Simulation summary

formula & system & theory & remark & result \\
\hline
AlN(10-10), with one F on each top Al and one H on each top N & band of the N-H stretch of weakly hydrogen-bonded NH bonded to three Al (6 modes per cell), 0.9 nm² surface cell & PBEsol & not checked against measurements & infrared intensity (per cell, field normal to the surface) 150 km/mol \\
the reaction MoH* → Mo* + H* on Si-terminated Mo3Si(110) & - & harmonic transition-state theory on optB88-vdW//rev-vdW-DF2 & the same calculation in rev-vdW-DF2 missed its lab check on barriers & log10 of the forward rate constant in s⁻¹ (200 °C) 8.4; log10 of the forward rate constant in s⁻¹ (300 °C) 9.3; log10 of the forward rate constant in s⁻¹ (400 °C) 9.9; log10 of the backward rate constant in s⁻¹ (300 °C, per site at unit coverages) 12.4 \\
monoclinic HfO$_{2}$ & oxygen divacancy (Va$_\text{O}$–Va$_\text{O}$), charge-state-specific ground-state geometry & HSE06 & the supercell may bias an open shell's anisotropy; its two charges lie on unlike sites or axes; not checked against measurements & transition level above the valence band top at a hydrostatic volume change of -1.5% (+1/0) 4.141 eV; transition level above the valence band top at a hydrostatic volume change of +1.5% (+1/0) 4.120 eV; transition level above the valence band top at -2% biaxial strain in the (001) plane (+1/0) 4.230 eV; transition level above the valence band top at +2% biaxial strain in the (001) plane (+1/0) 4.059 eV; transition level above the valence band top at -1% strain under uniaxial stress along [100] (+1/0) 4.154 eV; transition level above the valence band top at +1% strain under uniaxial stress along [100] (+1/0) 4.101 eV \\
lone Pt atom on a substrate-free pristine 1H-MoTe$_{2}$ single layer & - & rev-vdW-DF2 on r²SCAN+rVV10 geometries & not checked against measurements; a trap on the path costs more to leave & barrier to pass through the sheet from where it lands 0.87 eV \\
bare Ir(111) & surface Ir atom (bonded to 9 Ir, and to Si of the adsorbate; 0.1 Å above the adsorbate-free surface's top heavy atom) beside reacted trisilylamine (split into H3NSi3 (on Ir) and 6 × H (on Ir)), coverage 0.98 per nm² & r²SCAN on r²SCAN+rVV10 geometries & other products may be lower & Bader charge of Ir (ground state) -0.50 e; Bader charge of Ir (with the core hole, counting its charge) -0.61 e \\
Ru(0001) with a terrace Cl coverage of 6.0 nm⁻² & etch step *RuOCl + *Cl → RuOCl2(g) (the Ru is an adatom, and takes Cl from the terrace), 1.01 nm² supercell & RPBE//r²SCAN+rVV10 & not checked against measurements & reaction energy (to the adsorbed products, before desorption) -0.04 eV \\
the gas-phase reaction [ZnMe(vinyl)]2 → 2 ZnMe(vinyl) & - & ωB97M-V//PBE0-D3(BJ) & not checked against measurements; the dimer is a loose pair & dissociation enthalpy at 298 K 30.7 kJ/mol; Gibbs energy of reaction at 298 K and 1 bar -18 kJ/mol; Gibbs energy of reaction at 500 K and 1 bar -54 kJ/mol; Gibbs energy of reaction at 700 K and 1 bar -90 kJ/mol \\
ClF3 adsorbed on bare β-Ga2O3(010) & coverage 0.73 per nm², intact & r²SCAN+rVV10 & the surface is metastable, as it has a lower form; at best metastable, as a reacted form is lower in r2SCAN+rVV10 & shortest bond from adsorbate F to surface Ga 2.07 Å; largest change in Cl-F bond length on adsorption 0.145 Å \\
N occupying the oxygen site in amorphous 2:2:1 In-Ga-Zn oxide & n-type limit (E$_{F}$ at the CBM), chemical potentials set by ½N$_{2}$ and ½O$_{2}$, original first shell of the O site: Ga at 1.89 Å, In at 2.08 and 2.09 Å & HSE06 (relaxed in HSE06) & a learned potential made the glass; not checked against measurements, and a related check on crystals missed; one site in one model & formation energy (charge +1) 4.59 eV; formation energy (charge 0) 4.54 eV; formation energy (charge -1) 3.34 eV \\
methylated amorphous SiO2 (a model of SiOCH), with 2.8 Si-CH3 and 1.4 OH per nm², carrying the product of O-H* + MoOCl4 → O-MoOCl3* + HCl & reaction MoOCl3* + H2 → MoHOCl2* + HCl, 1.45 nm² cell, gas at 10 Pa & transition-state theory on HSE06-D3(BJ)//r²SCAN+rVV10 & not checked against measurements; one patch of a glass that a learned potential made; the reference surface relaxed to a lower form; the slab may have a lower form & log10 of the net rate per site in s⁻¹, ignoring competing reactions (150 °C) -11.2; log10 of the net rate per site in s⁻¹, ignoring competing reactions (250 °C) -8.6; log10 of the net rate per site in s⁻¹, ignoring competing reactions (350 °C) -6.8; log10 of the net rate per site in s⁻¹, ignoring competing reactions (450 °C) -5.5 \\
gas-phase dissociative ionization e⁻ + P(OMe)2 → P(OMe) + OCH3⁺ (rearranged) + 2 e⁻ & - & r²SCAN-D4//ωB97X-D3(BJ) & not checked against measurements & thermochemical threshold energy at 0 K 10.82 eV \\
a-InGaZnO (In:Ga:Zn = 10:1:1) & In atom (with a share of the trapped electrons; neighbours O at 2.16, 2.17, 2.18, 2.23 and 2.33 Å; nearest metal In at 3.15 Å; 2.03 Å from the defect) at an O vacancy (charge 0; the missing O was bonded to 3 In; nearest metals In at 1.9 Å, In at 2.0 Å, In at 2.3 Å, In at 3.5 Å and In at 3.8 Å) & r2SCAN & a learned potential made the glass; it may ionize in a larger cell & gain of s electrons in the atom's sphere (relative to the same atom without the defect) 0.04 \\